Computed values

r²SCAN run on Sn2PbCd2S5 in C2/m (remark: doubtful: the cell and its end members may not have kept one structure) finished: mixing energy relative to Pb3Cd2S5 and Sn3Cd2S5 in the C2/m structure = -0.985 meV/atom